Relaxed structures from a DFT study of an extra O atom in amorphous Ta39Al14N47

They can include metastable forms, forms that only their symmetry keeps from distorting, and reference structures, such as a clean host or a free molecule. Many lattices were held, and may come from another functional. Learned potentials proposed many of the starting structures, and made any amorphous part.

A cell of the glass with one added O atom (16 Al, 52 N, 1 O and 44 Ta atoms), relaxed in r2SCAN:
113
Lattice="11.2759 -0.0668 -0.0848 -0.0652 11.1624 -0.1009 -0.0816 -0.1082 10.9477" pbc="T T T"
N 5.801 6.805 0.171
Al 0.346 2.779 0.328
Ta 8.839 10.216 0.306
N 3.278 8.313 0.533
Ta 5.065 3.087 0.58
N 1.657 5.931 0.58
Ta 5.688 11.071 0.836
Ta 7.034 5.247 0.851
N 9.859 8.405 0.92
N 7.215 3.241 1.212
Ta 5.199 8.52 1.306
Al 0.253 0.38 1.524
Ta 2.653 10.246 1.459
N 8.614 0.871 1.641
Ta 4.481 5.745 1.557
N 7.198 9.546 1.576
Ta 2.647 1.957 1.787
N 3.314 3.99 1.77
N 4.887 1.688 2.071
N 8.253 6.135 2.146
Ta 9.017 2.834 2.213
Ta 1.331 4.754 2.151
Ta 2.273 7.483 2.206
Al 8.179 8.024 2.248
N 10.642 4.052 2.506
Ta 11.013 8.733 2.571
N 4.577 10.223 2.59
N 6.24 7.675 3.011
Ta 6.114 3.201 3.117
N 0.472 6.665 3.105
N 1.762 9.211 3.137
Al 9.283 0.105 3.255
Ta 9.779 5.697 3.502
Ta 0.348 2.499 3.568
N 9.405 7.931 3.738
Ta 6.24 9.632 3.724
N 2.382 1.728 3.824
N 8.149 4.005 3.777
Ta 4.37 0.969 3.891
Ta 6.978 5.822 3.91
N 9.656 1.786 4.043
Ta 3.807 4.603 4.012
N 10.667 10.191 4.002
Ta 1.282 11.076 4.026
N 1.668 4.237 4.17
Ta 4.538 7.22 4.179
Ta 3.418 9.467 4.333
N 7.957 10.514 4.46
N 6.346 1.716 4.601
N 5.81 4.402 4.839
Al 8.124 2.493 4.908
Al 1.016 5.905 4.865
Ta 9.38 9.373 5.303
N 5.109 10.549 5.293
O 0.547 1.475 5.368
N 10.496 5.462 5.352
N 6.343 6.957 5.568
Ta 2.334 2.654 5.7
Al 6.936 0.306 6.032
Ta 5.195 2.773 6.017
Al 8.885 6.392 5.982
N 2.125 9.856 5.998
Al 10.191 1.198 6.05
N 3.616 4.286 6.112
N 8.308 1.509 6.434
N 1.579 6.75 6.412
Ta 5.771 8.724 6.378
Ta 5.138 5.626 6.604
N 10.365 10.588 6.679
N 1.078 3.817 6.788
N 9.598 7.934 6.826
Ta 3.768 0.096 6.919
Ta 2.933 8.201 7.059
Ta 10.499 4.327 7.234
N 8.585 5.024 7.166
N 2.146 1.213 7.29
N 7.18 10.005 7.318
N 5.585 1.231 7.391
N 5.962 3.921 7.47
N 10.427 2.357 7.587
Ta 2.278 5.183 7.766
Ta 0.145 7.445 7.792
N 4.443 9.505 7.815
Ta 0.95 10.577 7.814
Al 8.751 1.789 8.154
Ta 9.164 9.626 8.284
N 6.053 6.55 8.369
Ta 1.089 2.449 8.494
N 3.105 3.445 8.632
Ta 7.358 4.789 8.634
N 1.575 8.777 8.732
Ta 5.736 10.887 8.737
Ta 4.925 2.748 8.874
N 8.06 2.979 9.321
N 8.848 0.311 9.444
Al 4.722 5.859 9.611
Al 6.478 7.829 9.695
N 8.195 8.472 9.684
Ta 3.473 9.456 9.692
Al 10.77 0.49 9.784
N 11.128 7.145 9.802
Ta 0.238 5.183 9.859
N 5.758 4.273 10.007
Ta 2.099 7.078 9.998
N 5.745 1.292 10.27
N 8.468 5.547 10.313
N 5.494 9.33 10.279
Al 2.247 0.583 10.355
Al 9.344 3.814 10.399
Al 9.326 7.185 10.417
Ta 0.204 9.229 10.469
Ta 2.57 3.986 10.563
Ta 7.738 1.513 10.856

A cell of the glass after its guest was taken out (16 Al, 52 N and 44 Ta atoms), relaxed in r2SCAN:
112
Lattice="11.2759 -0.0668 -0.0848 -0.0652 11.1624 -0.1009 -0.0816 -0.1082 10.9477" pbc="T T T"
Ta 7.84 1.572 -0.02
Ta 8.744 10.188 0.1
Al 0.376 2.786 0.24
N 5.827 6.803 0.191
N 3.306 8.328 0.543
Ta 5.076 3.036 0.577
N 1.68 5.911 0.583
Ta 5.661 11.11 0.842
Ta 7.08 5.218 0.856
N 9.844 8.499 0.971
N 7.254 3.228 1.224
Ta 5.213 8.519 1.321
Al 0.169 0.49 1.503
Ta 4.499 5.707 1.52
Ta 2.568 10.238 1.475
N 9.01 0.74 1.618
N 7.196 9.579 1.558
Ta 2.59 1.969 1.838
N 3.316 3.971 1.764
N 4.851 1.684 2.088
Ta 9.067 2.776 2.232
Ta 1.336 4.734 2.157
N 8.257 6.157 2.152
Ta 2.336 7.444 2.202
Al 8.163 8.045 2.26
N 10.656 4.034 2.528
Ta 11.07 8.545 2.588
N 4.557 10.231 2.58
N 6.283 7.719 3.031
Ta 6.149 3.162 3.114
N 0.493 6.639 3.132
N 1.75 9.182 3.142
Al 9.213 0.167 3.377
Ta 9.75 5.636 3.517
Ta 0.392 2.529 3.708
Ta 6.221 9.671 3.738
N 8.168 4.002 3.769
N 9.415 7.878 3.755
N 10.588 10.174 3.764
Ta 4.32 0.963 3.903
N 2.326 1.662 3.919
Ta 6.981 5.823 3.913
Ta 3.836 4.633 4.009
Ta 1.244 11.05 4.067
N 9.682 1.802 4.152
N 1.719 4.263 4.177
Ta 4.565 7.231 4.16
Ta 3.399 9.449 4.339
N 7.934 10.522 4.503
N 6.336 1.706 4.622
N 5.829 4.392 4.836
Al 1.017 5.895 4.895
Al 8.105 2.535 4.956
Ta 9.383 9.353 5.253
N 5.06 10.561 5.296
N 10.496 5.455 5.369
N 6.332 6.978 5.57
Ta 2.323 2.721 5.714
Al 10.189 1.246 6.007
Ta 5.178 2.782 6.016
Al 8.891 6.392 5.987
N 2.119 9.793 5.991
Al 6.917 0.33 6.071
N 3.623 4.353 6.119
N 1.568 6.751 6.441
Ta 5.753 8.745 6.377
N 8.292 1.528 6.461
N 10.407 10.603 6.507
Ta 5.15 5.645 6.622
N 1.073 3.863 6.791
N 9.612 7.945 6.802
Ta 3.71 0.116 6.894
N 1.893 1.147 6.983
Ta 2.961 8.173 7.084
Ta 10.505 4.345 7.245
N 8.582 5.034 7.181
N 7.153 10.018 7.335
N 5.554 1.221 7.379
N 5.972 3.912 7.469
N 10.438 2.362 7.559
Ta 2.304 5.196 7.793
Ta 0.152 7.484 7.812
N 4.417 9.559 7.819
Ta 0.922 10.547 7.789
Al 8.755 1.801 8.173
Ta 9.221 9.653 8.198
Ta 1.093 2.412 8.435
N 6.065 6.544 8.384
N 3.063 3.346 8.605
Ta 7.356 4.768 8.642
Ta 5.731 10.899 8.743
N 1.603 8.784 8.76
Ta 4.916 2.742 8.865
N 8.842 0.311 9.416
N 8.072 2.977 9.355
Al 4.72 5.867 9.598
N 8.197 8.478 9.65
Al 10.785 0.476 9.722
Al 6.478 7.829 9.695
Ta 3.47 9.473 9.705
N 11.133 7.177 9.828
Ta 0.239 5.208 9.85
N 5.734 4.276 10.027
Ta 2.116 7.097 10.026
N 5.742 1.306 10.265
N 8.495 5.559 10.327
N 5.492 9.334 10.282
Al 2.235 0.616 10.367
Al 9.355 3.815 10.415
Al 9.332 7.215 10.44
Ta 0.209 9.27 10.511
Ta 2.578 3.973 10.555

A cell of the glass after its guest was taken out (16 Al, 52 N and 44 Ta atoms), relaxed in r2SCAN:
112
Lattice="11.2759 -0.0668 -0.0848 -0.0652 11.1624 -0.1009 -0.0816 -0.1082 10.9477" pbc="T T T"
Ta 7.731 1.559 -0.069
Ta 8.673 10.164 0.095
N 5.826 6.811 0.238
Al 0.334 2.808 0.416
N 3.182 8.39 0.44
N 1.528 5.923 0.539
Ta 5.065 3.169 0.66
Ta 5.18 0.091 0.891
Ta 7.079 5.219 0.875
N 9.876 8.486 0.968
Ta 5.132 8.559 1.25
N 7.195 3.206 1.277
Ta 2.622 10.271 1.423
Al 0.311 0.455 1.513
N 8.8 0.725 1.58
N 7.219 9.357 1.641
Ta 2.732 1.991 1.781
N 3.355 4.07 1.78
Ta 4.589 5.827 1.803
Ta 2.252 7.443 2.042
N 4.94 1.771 2.21
Ta 9.022 2.732 2.167
Ta 1.377 4.773 2.199
N 8.197 6.201 2.202
Al 8.383 8.032 2.189
N 10.651 4.054 2.523
Ta 11.104 8.572 2.608
N 4.552 10.168 2.633
N 5.854 7.483 2.994
N 0.471 6.653 3.138
N 1.786 9.192 3.095
Al 9.123 0.126 3.305
Ta 6.194 3.179 3.253
Ta 9.712 5.618 3.513
Ta 0.4 2.52 3.572
Ta 6.192 9.458 3.679
N 2.445 1.793 3.8
N 8.196 4.059 3.768
N 9.455 7.876 3.783
N 10.584 10.202 3.801
Ta 6.915 5.864 3.937
Ta 4.32 0.959 3.967
N 9.636 1.755 4.034
Ta 1.332 -0.041 4.087
Ta 3.832 4.533 4.108
N 1.665 4.228 4.218
Ta 4.362 7.176 4.367
Ta 3.363 9.477 4.359
N 7.874 10.499 4.477
N 6.635 1.785 4.875
N 5.856 4.397 4.936
Al 0.954 5.873 4.884
Al 8.323 2.696 5.03
N 5.069 10.541 5.246
N 0.647 1.451 5.336
Ta 9.35 9.36 5.258
N 10.446 5.427 5.379
N 6.301 6.951 5.607
Ta 2.285 2.614 5.749
Al 10.28 1.098 5.823
Al 6.773 0.204 5.948
Al 8.866 6.441 5.975
N 2.086 9.884 6.025
Ta 5.235 2.765 6.094
N 3.614 4.255 6.191
N 1.546 6.745 6.39
Ta 5.741 8.711 6.389
N 9.188 2.37 6.635
N 10.3 10.592 6.596
Ta 5.138 5.609 6.694
N 0.93 3.738 6.837
N 9.581 7.973 6.796
Ta 3.722 0.139 6.943
Ta 2.893 8.226 7.063
Ta 10.335 4.217 7.164
N 8.512 5.187 7.233
N 7.177 10.085 7.271
N 5.591 1.217 7.424
N 2.154 1.261 7.426
N 5.961 3.901 7.555
Ta 2.183 5.161 7.757
Ta 0.123 7.449 7.765
N 4.428 9.529 7.814
Ta 0.91 10.648 7.812
Ta 9.133 9.656 8.195
Al 9.238 1.859 8.39
N 5.963 6.538 8.435
Ta 0.996 2.5 8.597
N 3.048 3.492 8.697
Ta 7.384 4.743 8.705
N 1.495 8.797 8.741
Ta 5.714 10.93 8.77
Ta 4.861 2.772 8.916
N 8.107 2.93 9.355
N 8.807 0.281 9.477
Ta 3.402 9.487 9.637
Al 4.703 5.83 9.749
Al 6.406 7.835 9.722
N 8.127 8.456 9.662
Al 10.787 0.472 9.819
Ta 0.114 5.19 9.846
N 11.055 7.173 9.768
Ta 2.019 7.048 9.961
N 5.776 4.268 10.066
Al 2.228 0.627 10.341
N 5.672 1.369 10.271
N 5.435 9.368 10.293
N 8.543 5.525 10.367
Al 9.296 7.22 10.415
Al 9.326 3.745 10.518
Ta 0.174 9.248 10.486
Ta 2.507 4.036 10.601

A cell of the glass after its guest was taken out (16 Al, 52 N and 44 Ta atoms), relaxed in r2SCAN:
112
Lattice="11.2759 -0.0668 -0.0848 -0.0652 11.1624 -0.1009 -0.0816 -0.1082 10.9477" pbc="T T T"
N 5.693 6.836 0.089
Al 0.323 2.848 0.437
Ta 8.781 10.201 0.386
N 3.101 8.51 0.527
Ta 5.139 3.18 0.626
N 2.12 5.951 0.693
Ta 7.026 5.364 0.812
N 9.917 8.469 0.911
Ta 5.934 -0.038 1.151
N 7.21 3.366 1.223
Ta 5.059 8.544 1.245
Al 0.18 0.481 1.549
Ta 2.581 10.329 1.542
N 8.049 0.791 1.643
Ta 4.357 5.798 1.617
N 7.141 9.342 1.708
Ta 2.693 1.94 1.866
N 3.352 3.967 1.861
N 4.945 1.7 2.135
Ta 8.967 2.796 2.178
Ta 1.355 4.776 2.207
N 8.215 6.235 2.176
Ta 2.136 7.572 2.22
Al 8.445 8.059 2.173
N 10.604 4.039 2.428
Ta 10.947 9.111 2.592
N 4.59 10.16 2.642
N 5.688 7.26 2.764
N 0.487 6.556 3.026
Al 8.944 -0.023 3.181
Ta 6.168 3.195 3.178
N 1.659 9.302 3.215
Ta 9.798 5.684 3.444
Ta 0.326 2.535 3.582
N 9.594 7.952 3.685
Ta 6.155 9.139 3.745
N 9.541 1.662 3.836
N 8.172 4.034 3.76
N 2.48 1.831 3.864
Ta 6.9 5.891 3.885
Ta 4.486 0.861 3.963
Ta 3.807 4.452 4.065
Ta 1.382 0.048 4.197
N 1.628 4.215 4.218
Ta 4.184 7.065 4.173
N 10.623 10.373 4.216
Ta 3.332 9.434 4.402
N 7.87 10.279 4.551
N 6.435 1.695 4.739
Al 1.053 5.942 4.847
Al 8.223 2.52 4.91
N 5.839 4.418 4.891
N 10.495 5.453 5.265
N 6.16 7.312 5.267
Ta 9.397 9.175 5.303
N 5.15 10.401 5.308
N 0.493 1.627 5.418
Al 10.193 0.723 5.648
Ta 2.265 2.593 5.77
Al 8.828 6.172 6.006
Al 7.069 0.254 6.054
Ta 5.237 2.774 6.089
N 2.108 9.855 6.1
N 3.64 4.229 6.181
N 8.623 1.508 6.412
N 1.484 6.721 6.486
Ta 5.121 5.667 6.578
Ta 5.614 8.745 6.578
N 9.488 7.785 6.837
N 10.332 10.355 6.759
Ta 3.709 0.112 6.866
N 1.134 3.818 6.929
N 8.743 4.623 7.178
Ta 2.874 8.132 7.157
Ta 10.771 4.719 7.25
N 2.109 1.202 7.382
N 7.108 10.036 7.404
N 5.504 1.206 7.492
N 6.026 3.932 7.476
Al 9.146 2.615 7.769
Ta 2.503 5.218 7.839
Ta 0.899 10.685 7.837
Ta 0.017 7.445 7.895
N 4.359 9.6 7.919
N 6.145 6.71 8.26
Ta 9.123 9.669 8.402
Ta 1.012 2.533 8.543
Ta 7.327 4.89 8.614
N 3.026 3.25 8.75
N 1.515 8.838 8.788
Ta 5.788 10.924 8.824
Ta 4.916 2.822 8.926
N 8.149 2.987 9.256
Al 4.74 5.838 9.502
N 8.686 0.176 9.59
Al 10.614 0.611 9.725
Al 6.427 7.905 9.718
Ta 3.37 9.589 9.726
N 8.147 8.486 9.797
N 5.916 4.341 9.997
Ta 0.316 5.221 9.993
Ta 2.181 7.091 9.986
N -0.044 7.225 10.033
Al 9.401 3.843 10.327
N 8.514 5.56 10.345
N 5.445 9.446 10.346
Al 2.055 0.645 10.435
N 5.771 1.321 10.364
Al 9.366 7.221 10.412
Ta 0.166 9.296 10.475
Ta 7.785 1.565 10.679
Ta 2.618 3.942 10.65

A cell of the glass with one added O atom (16 Al, 52 N, 1 O and 44 Ta atoms), relaxed in r2SCAN:
113
Lattice="11.2759 -0.0668 -0.0848 -0.0652 11.1624 -0.1009 -0.0816 -0.1082 10.9477" pbc="T T T"
N 5.633 6.836 0.12
Ta 8.77 10.236 0.323
N 3.007 8.477 0.44
Al 0.298 2.927 0.454
Ta 5.089 3.159 0.659
N 2.206 5.963 0.742
Ta 6.98 5.295 0.84
N 9.9 8.482 0.884
Ta 5.856 11.092 1.03
N 7.15 3.296 1.218
Ta 4.941 8.515 1.271
Al 0.199 0.514 1.609
N 7.961 0.748 1.636
Ta 2.575 10.34 1.575
Ta 4.352 5.771 1.712
N 7.059 9.305 1.735
Ta 2.607 1.994 1.946
N 3.328 3.957 1.866
N 4.935 1.645 2.113
Ta 8.94 2.757 2.093
N 8.146 6.266 2.192
Ta 2.094 7.604 2.153
Al 8.422 8.081 2.157
Ta 1.352 4.821 2.279
N 10.647 4.097 2.388
Ta 10.939 9.157 2.601
N 4.579 10.138 2.675
N 5.546 7.199 2.838
N 0.397 6.644 2.954
Al 8.854 -0.033 3.138
Ta 6.241 3.076 3.195
N 1.629 9.373 3.224
Ta 9.757 5.698 3.341
Ta 0.306 2.627 3.602
N 8.211 4.037 3.743
N 9.567 7.992 3.682
N 9.535 1.601 3.798
Ta 6.096 9.01 3.793
Ta 6.851 5.872 3.898
Ta 4.477 0.863 3.978
N 2.63 2.053 3.986
Ta 3.855 4.123 4.028
Ta 1.44 0.155 4.258
N 1.602 4.368 4.316
Ta 4.028 6.998 4.343
N 10.691 10.413 4.267
Ta 3.321 9.436 4.367
N 7.83 10.255 4.542
N 6.553 1.591 4.83
Al 0.973 6.177 4.795
Al 8.255 2.491 4.878
N 5.872 4.313 4.863
N 10.485 5.481 5.192
Ta 9.394 9.239 5.248
N 6.033 7.264 5.31
N 5.084 10.335 5.279
N 0.435 1.873 5.5
Al 10.216 0.792 5.569
Al 6.755 -0.008 5.939
Ta 2.25 2.677 5.934
Ta 5.331 2.674 6.146
Al 8.913 6.202 6.056
O 0.971 7.442 6.1
N 2.051 10.02 6.058
N 3.766 4.081 6.186
Ta 10.54 3.756 6.282
N 3.503 6.563 6.449
N 9.104 2.1 6.454
Ta 5.294 5.52 6.531
Ta 3.638 0.182 6.822
N 9.368 7.894 6.8
Ta 5.657 8.562 6.825
N 10.205 10.534 6.775
Ta 2.723 8.283 7.064
N 1.09 4.039 7.188
N 2.077 1.231 7.448
N 9.155 4.883 7.413
N 7.027 10.01 7.413
N 5.484 1.153 7.538
N 6.175 3.868 7.503
Ta -0.096 7.665 7.79
Ta 2.692 5.191 7.857
N 4.25 9.592 7.881
Ta 0.824 10.721 7.85
N 5.977 6.966 8.196
Al 9.444 2.02 8.274
Ta 9.072 9.711 8.375
Ta 7.594 4.725 8.637
Ta 11.089 4.989 8.624
Ta 1.024 2.478 8.695
N 3.034 3.339 8.797
N 1.418 8.851 8.802
Ta 4.928 2.859 8.949
Ta 5.655 10.949 8.898
N 8.294 3.027 9.337
N 8.84 0.355 9.493
Al 4.809 5.814 9.534
N 11.126 6.943 9.743
Ta 3.276 9.542 9.707
Al 6.383 7.927 9.807
N 8.083 8.578 9.806
Al 10.753 0.519 9.899
N 5.952 4.336 10.011
Ta 1.93 6.95 9.968
N 8.373 5.702 10.31
Al 9.343 7.272 10.344
N 5.655 1.332 10.376
N 5.34 9.434 10.386
Al 2.145 0.646 10.48
Ta 0.131 9.231 10.496
Al 9.387 4.037 10.611
Ta 7.71 1.569 10.705
Ta 2.523 4.035 10.688
